[r2SCAN+rVV10] (001)-oriented O4TiV surface (space group Pmm2, no. 25): surface formation energy = 0.22 J m⁻²
[r2SCAN] V5S8 (space group P63/mmc), (10-13) surface: surface formation energy = 0.88 J m⁻²
[r2SCAN+rVV10] (100)-oriented Cu2Se3Si surface (space group Cmc2_1, no. 36): surface formation energy = 0.36 J m⁻²
[r2SCAN] AlRuO3 (space group R32), (0001) surface (remark: may be polar): surface formation energy = 1.89 J m⁻²
[r2SCAN+rVV10] (221)-oriented OsRuTa2 surface (space group Fm-3m, no. 225): surface formation energy = 2.76 J m⁻²
[r2SCAN] (411)-oriented AlCa2GaO5 surface (space group Ima2, no. 46) (remark: may be polar): surface formation energy = 1.52 J m⁻²
[r2SCAN] (110)-oriented Al3Au4 surface (space group I4/mmm, no. 139): surface formation energy = 0.55 J m⁻²
[r2SCAN] PbAl2O4 (lead aluminate) (space group Ama2, no. 40), (100) slab: surface formation energy = 1.07 J m⁻²
[r2SCAN] (221)-oriented B2 nickel monosilicide surface (space group Pm-3m, no. 221), spin polarization neglected: surface formation energy = 0.53 J m⁻²
[r2SCAN] Cu2Cd3Ge2S8 (space group P-4), (100) surface: surface formation energy = 0.47 J m⁻²
[r2SCAN] (001)-oriented N36Na11Zr24 surface (space group Pmmm, no. 47): surface formation energy = 0.90 J m⁻²
[r2SCAN] (211)-oriented Ni12TiZn3 surface (space group Im-3m, no. 229): surface formation energy = 2.37 J m⁻²